hexagonal Mg3Au (P63/mmc, #194), ε_biax = +0.8% in the (0001) plane; PBE; (0001) out-of-plane strain: -0.292 %
rhombohedral ordered In0.5Al0.5As0.25Sb0.75 (R3m, #160); r2SCAN; computed band gap: 0.00 eV